monoclinic Cs2Cu3SnF12 [P2_1/c]
functional: r2SCAN shifted to the HSE06 gap
index of refraction for 589 nm light polarized perpendicular to the bc-plane: 1.44
refractive index for 589 nm light polarised parallel to the c-axis: 1.50
refractive index along the b axis at 589 nm: 1.51